amorphous Ga-Zn mixed oxide with a molar Ga-to-Zn ratio of 1:1, Ga atom (neighbours O at 1.82, 1.82 and 1.87 Å; H at 1.66 Å; nearest metal Ga at 3.05 Å; 1.66 Å from the defect) at an O vacancy holding one H (charge +1; as H on metal; the missing O was bonded to 2 Ga and 1 Zn; nearest metals Ga at 1.8 Å, Zn at 2.0 Å, Ga at 2.8 Å, Ga at 3.5 Å and Ga at 3.6 Å) by HSE06 on r2SCAN geometries (remark: such values missed their lab check; a learned potential made the glass) => ⁷¹Ga quadrupolar coupling constant C_Q -12.8 MHz, EFG asymmetry parameter η 0.40
amorphous In-Ga oxide (In:Ga = 3:1), Ga atom (bonded to 4 O; to 5 O without the defect; 3.59 Å from the defect) at an O vacancy (charge +2; the missing O was bonded to 2 In and 2 Ga; nearest metals Ga at 2.2 Å, Ga at 2.3 Å, In at 2.3 Å, In at 2.4 Å and Ga at 3.6 Å) by DFT-r2SCAN (remark: such values missed their lab check; a learned potential made the glass) => ⁷¹Ga quadrupolar coupling constant C_Q 23.0 MHz, EFG asymmetry parameter η 0.80
amorphous In-Ga mixed oxide with a molar In-to-Ga ratio of 1:2, Ga atom (bonded to 5 O; to 4 O without the defect; 2.37 Å from the defect) at an O vacancy (charge +2; the missing O was bonded to 1 In and 2 Ga; nearest metals In at 2.1 Å, Ga at 2.2 Å, Ga at 2.4 Å, Ga at 3.0 Å and Ga at 3.7 Å) by LAK on r2SCAN geometries (remark: such values missed their lab check; a learned potential made the glass; includes a lasting rearrangement of the glass; the sign means little, as η is near 1) => ⁷¹Ga quadrupolar coupling constant C_Q -26.0 MHz
amorphous In-Ga mixed oxide with a molar In-to-Ga ratio of 1:5, Ga atom (bonded to 5 O; 2.95 Å from the defect) at interstitial H (charge -1; as a hydroxyl; nearest metals Ga at 2.5 Å, In at 2.7 Å, Ga at 2.7 Å, Ga at 2.9 Å and Ga at 2.9 Å) by LAK on r2SCAN geometries (remark: such values missed their lab check; a learned potential made the glass; metals trap two of the electrons, and in HSE06 such forms are almost never as stable as charge +1) => ⁷¹Ga quadrupolar coupling constant C_Q -9.7 MHz
amorphous indium gallium zinc oxide with an atomic ratio of In:Ga:Zn = 1:3:6, Ga atom (bonded to 4 O; 3.49 Å from the defect) at an O vacancy holding one H (charge +1; as H on metal; the missing O was bonded to 2 Ga and 2 Zn; nearest metals Zn at 1.8 Å, Ga at 1.9 Å, Ga at 2.4 Å, Zn at 2.4 Å and Ga at 3.5 Å) by DFT-r2SCAN (remark: such values missed their lab check; a learned potential made the glass) => ⁷¹Ga quadrupolar coupling constant C_Q -18.8 MHz, EFG asymmetry parameter η 0.51
amorphous indium gallium zinc oxide with an atomic ratio of In:Ga:Zn = 1:2:1, Ga atom (bonded to 4 O at 1.82 to 1.88 Å) (the higher in coupling of 2 such), defect-free, melt-quenched sample 7 by DFT-r2SCAN (remark: such values missed their lab check; a learned potential made the glass) => ⁷¹Ga quadrupolar coupling constant C_Q 18.3 MHz, EFG asymmetry parameter η 0.14
amorphous InGaZnO4 (cooled at 270 K/ps), Ga atom (bonded to 4 O; 2.54 Å from the defect) at an O vacancy with one H 4.6 Å away (charge +1; as H on metal; the missing O was bonded to 1 In and 3 Zn; the metals nearest to the vacant site are Zn at 1.9 Å, Zn at 2.3 Å, In at 2.6 Å, Zn at 2.9 Å and Ga at 3.2 Å) by DFT-r2SCAN (remark: such values missed their lab check; a learned potential made the glass; includes a lasting rearrangement of the glass; the sign means little, as η is near 1) => ⁷¹Ga quadrupolar coupling constant C_Q -18.0 MHz, EFG asymmetry parameter η 0.95
amorphous indium gallium zinc oxide with an atomic ratio of In:Ga:Zn = 1:3:2, Ga atom (bonded to 4 O; 3.38 Å from the defect) at an O vacancy with one H 2.6 Å away (charge -1; as H on metal; the missing O was bonded to 1 Ga and 3 Zn; the metals nearest to the vacant site are Ga at 1.5 Å, Zn at 1.7 Å, Zn at 1.8 Å, Zn at 3.0 Å and Ga at 3.3 Å) by DFT-r2SCAN (remark: such values missed their lab check; a learned potential made the glass; metals trap two of the electrons, and in HSE06 such forms are almost never as stable as charge +1) => ⁷¹Ga quadrupolar coupling constant C_Q -22.5 MHz, EFG asymmetry parameter η 0.26
am-Ga2O3, Ga atom (bonded to 4 O; 3.67 Å from the defect) at an O vacancy (charge +2; the missing O was bonded to 3 Ga; nearest metals Ga at 2.1 Å, Ga at 2.1 Å, Ga at 2.2 Å, Ga at 3.1 Å and Ga at 3.1 Å) by DFT-r2SCAN (remark: such values missed their lab check; a learned potential made the glass) => ⁷¹Ga quadrupolar coupling constant C_Q -24.8 MHz, EFG asymmetry parameter η 0.71
amorphous Ga-Zn mixed oxide with a molar Ga-to-Zn ratio of 5:1, Ga atom (bonded to 5 O; 3.78 Å from the defect) at an O vacancy (charge 0; the missing O was bonded to 3 Ga; nearest metals Ga at 1.4 Å, Ga at 1.6 Å, Ga at 2.6 Å, Ga at 3.3 Å and Ga at 3.3 Å) by HSE06 on r2SCAN geometries (remark: such values missed their lab check; a learned potential made the glass; includes a lasting rearrangement of the glass) => ⁷¹Ga quadrupolar coupling constant C_Q -9.0 MHz
amorphous indium gallium zinc oxide with an atomic ratio of In:Ga:Zn = 1:4:1, Ga atom (bonded to 4 O at 1.82 to 1.88 Å) (the lower in coupling of 2 such), defect-free, melt-quenched sample 8 by HSE06 on r2SCAN geometries (remark: such values missed their lab check; a learned potential made the glass) => ⁷¹Ga quadrupolar coupling constant C_Q 11.7 MHz
amorphous indium gallium zinc oxide with an atomic ratio of In:Ga:Zn = 2:3:1, Ga atom (bonded to 4 O; 3.73 Å from the defect) at an O vacancy (charge 0; the missing O was bonded to 1 In and 2 Ga; nearest metals Ga at 1.5 Å, In at 1.9 Å, Ga at 2.4 Å, Ga at 3.3 Å and Ga at 3.7 Å) by HSE06 on r2SCAN geometries (remark: such values missed their lab check; a learned potential made the glass) => ⁷¹Ga quadrupolar coupling constant C_Q 16.9 MHz
amorphous indium gallium zinc oxide with an atomic ratio of In:Ga:Zn = 2:2:1, Ga atom (bonded to 4 O; 2.77 Å from the defect) at interstitial H (charge -1; as a hydroxyl; nearest metals In at 2.6 Å, Ga at 2.7 Å, In at 2.8 Å, Ga at 2.8 Å and In at 2.8 Å) by DFT-r2SCAN (remark: such values missed their lab check; a learned potential made the glass; metals trap two of the electrons, and in HSE06 such forms are almost never as stable as charge +1; includes a lasting rearrangement of the glass) => ⁷¹Ga quadrupolar coupling constant C_Q 13.7 MHz, EFG asymmetry parameter η 0.20
amorphous Ga-Zn mixed oxide with a molar Ga-to-Zn ratio of 2:1, Ga atom (bonded to 4 O; 3.73 Å from the defect) at interstitial H (charge -1; as H on metal; nearest metals Ga at 1.5 Å, Ga at 2.6 Å, Ga at 2.8 Å, Ga at 3.1 Å and Zn at 3.1 Å) by HSE06 on r2SCAN geometries (remark: such values missed their lab check; a learned potential made the glass; usually not the lowest form at this charge; includes a lasting rearrangement of the glass) => ⁷¹Ga quadrupolar coupling constant C_Q 16.6 MHz
amorphous indium gallium zinc oxide with an atomic ratio of In:Ga:Zn = 5:1:6, Ga atom (bonded to 4 O at 1.79 to 1.95 Å), defect-free, melt-quenched sample 6 by DFT-r2SCAN (remark: such values missed their lab check; a learned potential made the glass) => ⁷¹Ga quadrupolar coupling constant C_Q 21.1 MHz, EFG asymmetry parameter η 0.69
amorphous indium gallium zinc oxide with an atomic ratio of In:Ga:Zn = 1:1:4, Ga atom (bonded to 4 O at 1.82 to 1.91 Å), defect-free, melt-quenched sample 6 by HSE06 on r2SCAN geometries (remark: such values missed their lab check; a learned potential made the glass) => ⁷¹Ga quadrupolar coupling constant C_Q 15.3 MHz
amorphous Ga-Zn mixed oxide with a molar Ga-to-Zn ratio of 1:2, Ga atom (bonded to 4 O; 3.47 Å from the defect) at an O vacancy holding one H (charge +1; as H on metal; the missing O was bonded to 1 Ga and 2 Zn; nearest metals Ga at 1.7 Å, Zn at 2.0 Å, Zn at 2.1 Å, Ga at 3.0 Å and Zn at 3.4 Å) by HSE06 on r2SCAN geometries (remark: such values missed their lab check; a learned potential made the glass) => ⁷¹Ga quadrupolar coupling constant C_Q 8.9 MHz
amorphous indium gallium zinc oxide with an atomic ratio of In:Ga:Zn = 4:1:1, Ga atom (bonded to 6 O; to 5 O without the defect; 2.66 Å from the defect) at interstitial H (charge +1; as a hydroxyl; nearest metals Ga at 2.7 Å, In at 2.7 Å, In at 2.8 Å, In at 2.9 Å and In at 3.0 Å) by HSE06 on r2SCAN geometries (remark: such values missed their lab check; a learned potential made the glass; includes a lasting rearrangement of the glass) => ⁷¹Ga quadrupolar coupling constant C_Q 7.3 MHz
amorphous indium gallium zinc oxide with an atomic ratio of In:Ga:Zn = 2:1:3, Ga atom (bonded to 4 O; 3.99 Å from the defect) at an O vacancy holding two H (charge +2; as one H on metal and a hydroxyl; the missing O was bonded to 2 In and 2 Zn; nearest metals In at 2.1 Å, In at 2.2 Å, Zn at 2.6 Å, Zn at 3.1 Å and Zn at 3.2 Å) by DFT-r2SCAN (remark: such values missed their lab check; a learned potential made the glass) => ⁷¹Ga quadrupolar coupling constant C_Q -15.6 MHz, EFG asymmetry parameter η 0.80
amorphous indium gallium zinc oxide with an atomic ratio of In:Ga:Zn = 3:2:1, Ga atom (bonded to 4 O; to 5 O without the defect; 2.46 Å from the defect) at interstitial H (charge -1; as a hydroxyl; nearest metals Ga at 2.4 Å, Ga at 2.5 Å, In at 2.6 Å, In at 2.9 Å and Ga at 3.3 Å) by DFT-r2SCAN (remark: such values missed their lab check; a learned potential made the glass; metals trap two of the electrons, and in HSE06 such forms are almost never as stable as charge +1) => ⁷¹Ga quadrupolar coupling constant C_Q 24.5 MHz, EFG asymmetry parameter η 0.15
amorphous In-Ga mixed oxide with a molar In-to-Ga ratio of 2:1, Ga atom (bonded to 4 O; 3.46 Å from the defect) at interstitial H (charge -1; as H on metal; nearest metals In at 1.8 Å, In at 2.3 Å, Ga at 2.5 Å, In at 3.2 Å and Ga at 3.5 Å) by DFT-r2SCAN (remark: such values missed their lab check; a learned potential made the glass; usually not the lowest form at this charge) => ⁷¹Ga quadrupolar coupling constant C_Q -17.3 MHz, EFG asymmetry parameter η 0.64
amorphous Ga-Zn mixed oxide with a molar Ga-to-Zn ratio of 1:5, Ga atom (bonded to 4 O; 3.21 Å from the defect) at interstitial H (charge +1; as a hydroxyl; nearest metals Zn at 2.4 Å, Zn at 2.5 Å, Zn at 2.5 Å, Zn at 2.6 Å and Zn at 2.8 Å) by HSE06 on r2SCAN geometries (remark: such values missed their lab check; a learned potential made the glass; includes a lasting rearrangement of the glass) => ⁷¹Ga quadrupolar coupling constant C_Q -16.9 MHz
amorphous In-Ga mixed oxide with a molar In-to-Ga ratio of 1:1, Ga atom (bonded to 5 O; to 4 O without the defect; 3.93 Å from the defect) at an O vacancy holding one H (charge -1; as H on metal; the missing O was bonded to 1 In and 2 Ga; nearest metals Ga at 2.0 Å, Ga at 2.2 Å, In at 2.3 Å, In at 2.8 Å and In at 3.5 Å) by HSE06 on r2SCAN geometries (remark: such values missed their lab check; a learned potential made the glass; metals trap two of the electrons, and in HSE06 such forms are almost never as stable as charge +1; includes a lasting rearrangement of the glass) => ⁷¹Ga quadrupolar coupling constant C_Q -22.3 MHz
amorphous indium gallium zinc oxide with an atomic ratio of In:Ga:Zn = 2:1:1, Ga atom (with a share of the trapped electrons; neighbours O at 1.88, 1.92 and 1.99 Å; nearest metal Zn at 2.55 Å; 1.58 Å from the defect) at an O vacancy with one H 3.1 Å away (charge -1; as H on metal; the missing O was bonded to 1 Ga and 2 Zn; the metals nearest to the vacant site are Zn at 1.6 Å, Ga at 1.6 Å, Zn at 2.2 Å, Zn at 2.6 Å and In at 3.3 Å) by HSE06 on r2SCAN geometries (remark: such values missed their lab check; a learned potential made the glass; the structure isn't a minimum in HSE06; it may ionize in a larger cell; metals trap two of the electrons, and in HSE06 such forms are almost never as stable as charge +1) => ⁷¹Ga quadrupolar coupling constant C_Q -21.0 MHz, EFG asymmetry parameter η 0.77